Computed values

Calculations on a Pd dopant on a Zn site in MgSe4Zn3 (P-43m) (ordered phase of the alloy) with r2SCAN (remark: this charge state isn't settled) yield a distance from the Pd atom to its nearest neighbour, Se (charge +1) of 2.50 Å and a displacement of the Pd atom from the lattice site (charge +1) of 0.01 Å.